Formula & Space group & Method & Remark & Formation energy [eV per atom] \\
\hline
trigonal In$_{3}$Ga$_{3}$P$_{4}$Sb$_{2}$ & P3m1 & GGA-PBEsol & - & -0.1 \\
Y2Sc5InN8 & P4/mmm & DFT-LDA & doubtful: it includes the strain energy of another functional's geometry & -2.0 \\
trigonal Na$_{2}$PtSi$_{2}$ & P$\bar{3}$m1 & GGA-PBE & - & 0.1 \\
trigonal Ti$_{3}$Nb$_{3}$C$_{4}$ & P3m1 & r²SCAN & - & -0.7 \\
MoFeIr2B2 & Pmn21 & PW91 & doubtful: it includes the strain energy of another functional's geometry & -0.2 \\
trigonal Cd$_{2}$AsI & P3m1 & r2SCAN+rVV10 & - & -0.4 \\
monoclinic Pb$_{3}$Si$_{2}$C$_{3}$ & Pm & r²SCAN & doubtful: it includes the strain energy of another functional's geometry & 0.8 \\
K2CaZnF6 & P4/mmm & DFT-LDA & doubtful: it includes the strain energy of another functional's geometry & -3.2 \\
rhombohedral V$_{2}$MnCoP$_{2}$ & R3m & MACE-MPA-0 (machine-learned potential) & - & -0.5 \\
monoclinic CoPtNi$_{2}$ & C2/m & optB86b-vdW & doubtful: it includes the strain energy of another functional's geometry & 0.0 \\
CoNiSi & P3m1 & GGA-PBEsol & - & -0.5 \\
hexagonal Mg$_{2}$BiTe$_{2}$ & P6$_{3}$/mmc & r2SCAN+D3(BJ) & doubtful: it includes the strain energy of another functional's geometry & -0.3 \\
ZnHfO3 & R3c & GGA-PBE & doubtful: it includes the strain energy of another functional's geometry & -2.7 \\
GaB2N2As & P3m1 & PET-OMat-S (machine-learned potential) & - & -0.1 \\
tetragonal ScAgOS & I$\bar{4}$m2 & GGA-PBE & - & -1.4 \\
rhombohedral Na$_{2}$Zr$_{3}$Cl$_{8}$ & R3m & PET-MAD-S 1.6 (machine-learned potential) & - & -1.9 \\